At the DFT-HSE06 level, β-HfNBr shows a calculated least direct gap of 3.49 eV, a calculated band gap with spin-orbit coupling of 2.76 eV and a calculated least direct gap with spin-orbit coupling of 3.47 eV. At the DFT-HSE06 level, YSc3S6 [P21/m] shows a calculated least direct gap of 1.56 eV and a calculated band gap with spin-orbit coupling of 1.56 eV.